Task: estimate the r2SCAN result for Zr_Sn-doped Zn₂SnO₄ (P₄₁₂₂) at 12.5% site fraction, 1.5×10²¹ Zr/cm³ (periodic array of neutral dopants, at the undoped r2SCAN lattice, site symmetry 2) (remark: not checked against measurements).
Answer: mean nearest-neighbour distance of zirconium 2.109 Å, shortest bond length around Zr 2.023 Å, longest first-neighbour distance around the zirconium atom 2.198 Å, off-site displacement of the zirconium atom 0.09 Å and average distance from the original host atom to its nearest neighbors before substitution 2.076 Å